{"compound": "initially clean bixbyite In₂O₃(111) after adsorption of 10.1 HF/nm²", "system": "removal of one surface atom as InF3(g), 1.78 nm^2 surface supercell", "method": "r2SCAN+rVV10", "remark": "not checked against measurements; a rebuilt layer, which a real surface needn't reach; an upper bound", "minimum removal energy over the sites sampled, any ligands coming from the surface [eV]": 4.48}
{"compound": "Cu(111) slab, initially bare, with I surface coverage of 6.1 atoms per square nanometre", "system": "removal of one surface atom as Cu(g), 0.66 nm^2 surface supercell", "method": "r2SCAN+rVV10", "remark": "not checked against measurements; an upper bound", "minimum removal energy over the sites sampled, any ligands coming from the surface [eV]": 4.75}
{"compound": "previously adsorbate-free (110) face of InP loaded with 4.1 HF per square nanometer", "system": "removal of one surface atom as InF3(g), 1.47 nm^2 surface supercell", "method": "rev-vdW-DF2//r2SCAN+rVV10", "remark": "not checked against measurements; a rebuilt layer, which a real surface needn't reach; an upper bound", "minimum removal energy over the sites sampled, any ligands coming from the surface [eV]": 3.73}
{"compound": "initially bare monoclinic HfO2(-111), after replacing 6.9 O per nm² by 2 Cl each", "system": "removal of one surface atom as HfCl4(g), 1.31 nm² cell", "method": "r2SCAN+rVV10", "remark": "not checked against measurements; a rebuilt layer, which a real surface needn't reach; an upper bound", "minimum removal energy over the sites sampled, any ligands coming from the surface [eV]": 0.97}
{"compound": "hydroxylated α-Al₂O₃(0001) at 15.3 bridging OH per 100 Å², after replacing 10.2 OH per 100 Å² by F", "system": "removal of one surface atom as AlF3(g), 1.37 nm^2 surface supercell", "method": "rev-vdW-DF2//r2SCAN+rVV10", "remark": "not checked against measurements; an upper bound", "minimum removal energy over the sites sampled, any ligands coming from the surface [eV]": 3.98}
{"compound": "bare buckled-dimer Ge(100), p(2×2) cell, following bromine adsorption to 9.4 × 10¹⁴ cm⁻²", "system": "removal of one surface atom as GeBr4(g), 1.28 nm^2 surface supercell", "method": "RPBE//r2SCAN+rVV10", "remark": "not checked against measurements; a rebuilt layer, which a real surface needn't reach; an upper bound", "minimum removal energy over the sites sampled, any ligands coming from the surface [eV]": -1.27}
{"compound": "bare buckled-dimer Si(100), p(2×2) cell, following fluorine adsorption to 6.8 × 10¹⁴ cm⁻²", "system": "removal of one surface atom as SiF4(g), 1.18 nm^2 surface supercell", "method": "rev-vdW-DF2//r2SCAN+rVV10", "remark": "not checked against measurements; an upper bound", "minimum removal energy over the sites sampled, any ligands coming from the surface [eV]": 3.76}
{"compound": "(101̄0) surface of wurtzite ZnO with 8.9 HF per nm² adsorbed on the bare surface", "system": "removal of one surface atom as H2O(g), 1.34 nm^2 surface supercell", "method": "RPBE//r2SCAN+rVV10", "remark": "not checked against measurements; a rebuilt layer, which a real surface needn't reach; an upper bound", "minimum removal energy over the sites sampled, any ligands coming from the surface [eV]": 0.49}
{"compound": "2×1-reconstructed Si₀.₅Ge₀.₅(100) surface, one H on each dimer atom, after it has adsorbed 3.3 HF per nm²", "system": "removal of one surface atom as GeH2(g), 1.23 nm^2 surface supercell", "method": "r2SCAN+rVV10", "remark": "not checked against measurements; a rebuilt layer, which a real surface needn't reach; an upper bound; one random arrangement of the alloy", "minimum removal energy over the sites sampled, any ligands coming from the surface [eV]": 3.16}
{"compound": "(0001) face of α-quartz (SiO₂), originally adsorbate-free and capped by Si-O-Si bridges, with 7.0 × 10¹⁴ O atoms/cm² each replaced by 2 F", "system": "removal of one surface atom as SiF4(g), 1.44 nm^2 surface supercell", "method": "rev-vdW-DF2//r2SCAN+rVV10", "remark": "not checked against measurements; a rebuilt layer, which a real surface needn't reach; an upper bound", "minimum removal energy over the sites sampled, any ligands coming from the surface [eV]": 1.54}
{"compound": "previously adsorbate-free (101̄0) face of AlN loaded with 9.7 HBr per square nanometer", "system": "removal of one surface atom as NH3(g), 0.93 nm^2 surface supercell", "method": "r2SCAN+rVV10", "remark": "not checked against measurements; a rebuilt layer, which a real surface needn't reach; an upper bound", "minimum removal energy over the sites sampled, any ligands coming from the surface [eV]": 3.09}
{"compound": "rearranged, fluorinated (110) surface of rutile TiO₂ with terminal and bridging fluorine, after adsorbing 1.7 molecules of HF per square nanometer", "system": "removal of one surface atom as H2O(g), 1.15 nm^2 surface supercell", "method": "RPBE//r2SCAN+rVV10", "remark": "not checked against measurements; a rebuilt layer, which a real surface needn't reach; an upper bound; sensitive to the slab's thickness", "minimum removal energy over the sites sampled, any ligands coming from the surface [eV]": 0.93}
{"compound": "bare NiAl(110) following chlorine adsorption, 8.7 × 10¹⁴ cm⁻² Cl added", "system": "removal of one surface atom as AlCl3(g), 0.92 nm^2 surface supercell", "method": "r2SCAN+rVV10", "remark": "not checked against measurements; an upper bound", "minimum removal energy over the sites sampled, any ligands coming from the surface [eV]": 3.13}
{"compound": "Cl-adsorbed cubic TaN(100) (θ = 7.8 Cl/nm², initially adsorbate-free surface)", "system": "removal of one surface atom as TaCl5(g), 0.77 nm^2 surface supercell", "method": "rev-vdW-DF2//r2SCAN+rVV10", "remark": "not checked against measurements; an upper bound; r2SCAN+rVV10's magnetism here may be an artefact; the starting surface has a lower form", "minimum removal energy over the sites sampled, any ligands coming from the surface [eV]": 4.95}
{"compound": "GaN(0001), with OH on three in four of the top Ga atoms and H2O on the rest, after adsorbing 7.6 HCl per nm²", "system": "removal of one surface atom as GaCl3(g), 1.05 nm² cell", "method": "rev-vdW-DF2//r2SCAN+rVV10", "remark": "not checked against measurements; a rebuilt layer, which a real surface needn't reach; an upper bound; the polar slab has an unscreened field; the starting surface has a lower form", "minimum removal energy over the sites sampled, any ligands coming from the surface [eV]": 1.41}
{"compound": "Al(111) slab, initially bare, with I surface coverage of 3.6 atoms per square nanometre", "system": "removal of one surface atom as AlI3(g), 0.83 nm^2 surface supercell", "method": "r2SCAN+rVV10", "remark": "not checked against measurements; an upper bound", "minimum removal energy over the sites sampled, any ligands coming from the surface [eV]": 2.09}